Simulation summary

| Crystal | Space group | Case | Functional | Remark | Electron affinity [eV] | lab value |
|---|---|---|---|---|---|---|
| Ba1 Cu1 O3 Sr1 | No. 44 | (010) facet, 8.1 Å slab | GGA-PBE | - | 2.46 | - |
| zinc-blende gallium(III) nitride | - | (110) facet, 4.8 Å slab | GGA-PBEsol | - | 4.34 | GaN (P63mc): electron affinity 4.11 eV (n-type) |
| Br1 Cs3 I2 | No. 65 | (100) facet, 9.4 Å slab | PBE+D3(BJ) | - | 0.93 | - |
| zabuyelite (dilithium carbonate) | No. 15 | (001) facet, 11.5 Å slab | RPBE | - | 1.00 | - |
| alpha-cristobalite silicon dioxide | No. 92 | (100) facet, 7.6 Å slab | GGA-PBE | - | 2.49 | SiO2 (amorphous): electron affinity 0.9 eV (298 K) |
| S1 Se1 W1 | No. 164 | sheet, 3 ML | LDA | doubtful | 4.23 | - |
| Al1 In1 Sb2 | No. 122 | (110) facet, 9.0 Å slab | revPBE+D3(BJ) | - | 3.63 | - |
| WZ aluminium arsenide | - | (112̄0) facet, 4.0 Å slab | GGA-PBE | - | 3.68 | AlAs (zincblende, F-43m): electron affinity 3.5 eV (298 K) |
| zirconium(IV) molybdate | No. 164 | sheet, 3 ML | PBE+D3(BJ) | - | 5.67 | - |
| monoclinic Ga2S3 | Cc | (010) surface, 9.6 Å film | GGA-PBEsol | - | 4.31 | - |
| Li2HfO3 | C2/c | (010) surface, 13.4 Å film | rSCAN | - | 2.12 | - |
| Ga1 In1 Sb2 | No. 156 | (112̄0) facet, 6.7 Å slab | GGA-PBEsol | - | 4.45 | - |
| B2 N1 P1 | No. 160 | (112̄0) facet, 8.6 Å slab | HSE06@PBE | - | 4.08 | - |
| Pb2 S2 Se1 Sn1 | No. 156 | (112̄0) facet, 8.5 Å slab | PW91 | - | 3.37 | - |
| orthorhombic calcium dihydride | - | (010) facet, 7.1 Å slab | r2SCAN+D3(BJ) | - | 0.97 | - |
| wurtzite aluminium phosphide | - | (101̄0) facet, 16.7 Å slab | LAK | - | 3.65 | - |